hybrid DFT (HSE06) predicts that Zn5SeS4 (No. 82) has a computed bandgap energy of 3.21 eV. DD-r2SCANH with spin-orbit coupling gives Ga5Al3GeO14 (No. 8) a computed bandgap energy of 6.39 eV. r2SCAN+U predicts that La7Ni8InO16(O2)8 (No. 1) has a computed bandgap energy of 1.05 eV. hybrid DFT (HSE06) gives the lead magnesium selenide Pb4MgSe5 (No. 12) a computed bandgap energy of 0.96 eV. hybrid DFT (HSE06) predicts that Sr3IrO6 (R-3c) has a computed bandgap energy of 2.26 eV. DFT (r2SCAN) gives Nd2ScSi2 (P4/mbm) (remark: 4f levels left out) a computed bandgap energy of 0.00 eV. G0W0 with spin-orbit coupling gives Be7H4Te5 (No. 143) a computed bandgap energy of 3.22 eV. hybrid DFT (HSE06) gives the lead magnesium niobium oxide Pb3Mg2Nb4O18 (No. 4) a computed bandgap energy of 1.01 eV.